Simulation summary

Task: estimate the PBEsol on HSE06 geometries result for the Al$_{\mathrm{Zr}}$–N$_{\mathrm{O}}$ center in HfZrO$_4$ (space group Pc, monoclinic) (polar orthorhombic phase, Hf and Zr in alternate (001) planes, charge +3, spin 1/2, on the O site with 1 Hf and 2 Zr at a mean 2.11 Å, about C1 symmetry, nucleus: Al with 4 O at 1.79 to 1.90 Å, 1 N at 1.94 Å, 1 Hf at 2.92 Å and 1 Zr at 2.92 Å, part of the defect, 1.94 Å from the atom with the most spin) (remark: the isotropic part lacks core polarization).
Answer: ²⁷Al Fermi contact coupling A$_{iso}$ 37.6 MHz and b(²⁷Al) = (A$_∥$ − A$_{iso}$)/2 5.17 MHz

Q: What does LDA on PBEsol geometries give for Mg randomly substituted for Al in IrAl (space group Pm-3m, cubic) (defect-to-lattice-site ratio 25.0:100, corresponding to 50% of the aluminum positions)?
A: The electronic density of states at the Fermi energy, N(E$_F$) is 0.25 states/(eV atom).

Q: What does r²SCAN molecular dynamics give for one impact of a neutral 25 eV Ne atom on bare Mo(110) (incident along the normal, aimed at a point 0.1 Å from the highest Mo atom, on a line that passes 0.10 Å from Mo at the top and 1.47 Å from Mo 2.1 Å below the top, slab at 0 K, depths below the host's highest atom, negative above it) (remark: one trajectory, not a mean)?
A: The projectile kinetic energy E$_k$ at time 0.8 fs is 25.01 eV, the projectile kinetic energy E$_k$ at time 5 fs is 24.97 eV, the projectile kinetic energy E$_k$ at time 9.3 fs is 24.75 eV, the projectile kinetic energy E$_k$ at time 13.5 fs is 22.13 eV, the projectile kinetic energy E$_k$ at time 18.4 fs is 1.38 eV and the projectile kinetic energy E$_k$ at time 22.1 fs is 6.95 eV.

Q: What does optB88-vdW//rev-vdW-DF2 give for CH$_3$CCH* → CH$_2$CCH* + H* on Rh(100) (remark: not checked against measurements)?
A: The ΔE$_{rxn}$ (species adsorbed separately) is 0.07 eV.